Calculated properties

- bare (100) face of TiN, reaction Ru(acac)2(CO)2 → C12H13O6Ru* + H* (by C-H scission, with the H going to the surface's N; Ru(acac)2(CO)2 = bis(acetylacetonato)dicarbonylruthenium) at a full inhibitor layer of aniline (bound by aniline → C6H6N* + ½ H2; 4.5 per nm²), surface cell area 1.78 nm², p = 10 Pa: transition-state theory on rev-vdW-DF2//r2SCAN+rVV10 (remark: not checked against measurements; from a constrained structure, not a true saddle; with estimated vibrations) Arrhenius activation energy referenced to the adsorbed state at 250 °C 4.17 eV, decadic logarithm of the rate coefficient in s⁻¹ for reaction out of the adsorbed state at 250 °C -30.4, log10 of the probability of reaction per gas-surface collision at 250 °C -45.2
- OH-terminated monoclinic HfO<sub>2</sub>(-111) (2.3 terminal and 2.3 bridging OH nm⁻²), reaction O-H* + Hf(NMe2)4 → O-Hf(NMe2)3* + HNMe2 (Hf(NMe2)4 = tetrakis(dimethylamido)hafnium) at a full inhibitor layer of aniline (bound by aniline + OH* → C6H6N* + H2O; 4.6 per nm²), less one molecule per cell,, surface cell area 1.31 nm², p = 10 Pa: transition-state theory on r2SCAN+rVV10 (remark: not checked against measurements; a higher saddle may lie on the way; from a constrained structure, not a true saddle; with estimated vibrations) Arrhenius activation energy referenced to the adsorbed state at 250 °C 3.45 eV, log10 of the frequency factor for reaction of the adsorbed molecule in s⁻¹ at 250 °C 6.5, decadic logarithm of the rate coefficient in s⁻¹ for reaction out of the adsorbed state at 250 °C -26.7, log10 of the probability of reaction per gas-surface collision at 250 °C -39.7